Crystal & System & Theory & r$_{min}$(Ag–P), charge state q = +1 [angstrom] & off-center distance of the Ag dopant, charge state +1 [angstrom] & r$_{min}$(Ag–P), charge state q = 0 [angstrom] & off-center distance of the Ag dopant, charge state 0 [angstrom] & r$_{min}$(Ag–P), charge state q = -1 [angstrom] & off-center distance of the Ag dopant, charge state -1 [angstrom] \\
\hline
B3 AlP & silver replacing aluminum (Ag$_{\mathrm{Al}}$) & DD-RSH-CAM & 2.52 & 0.01 & 2.45 & 0.09 & 2.45 & 0.04 \\